When a v_{Pt}^0 center in ScHf2Pt2 in P4/mbm, tetragonal (30-atom simulation cell, with respect to the elemental phases) is calculated with r2SCAN meta-GGA, the formation energy is 3.59 eV.

When a C_{i}^0 center in Ni2H in P-3m1, trigonal (Ni-rich limit, 27-atom supercell) is calculated with DFT-LDA (remark: doubtful: it includes the strain energy of another functional's geometry), the formation energy is -0.15 eV.

We ran HSE06 hybrid DFT on a neutral Ru-on-Ta antisite in TiTaRu6 in P4/mmm (32-atom cell, from the pure elements) (remark: doubtful: it includes the strain energy of another functional's geometry) and found that its formation energy is 1.23 eV.

When a v_{K}^0 center in K2B2Se7 in P-1, triclinic (44-atom simulation cell, with respect to the elemental phases) is calculated with r2SCAN meta-GGA, the formation energy is 3.60 eV.

When a Pt_{Au}^0 center in Ca2PtAuN in P4/mmm, tetragonal (30-atom simulation cell, with respect to the elemental phases) is calculated with r2SCAN+SOC, the formation energy is 0.14 eV.

When a neutral Sc vacancy (site 2 of 2) in Sc2GeSe4 in R3m (28-atom cell, from the pure elements) is calculated with r2SCAN+D3(BJ), the formation energy is 4.86 eV.

When a v_{Te}^0 center (site 4 of 5) in Ge2BiInTe5 in P3m1, trigonal (36-atom simulation cell, with respect to the elemental phases) is calculated with DFT-LDA, the formation energy is 1.36 eV.

When a neutral La vacancy (next to 2 Ge and 1 In) in La4InGe in P21/m (24-atom cell, from the pure elements) is calculated with r2SCAN meta-GGA, the formation energy is 0.68 eV.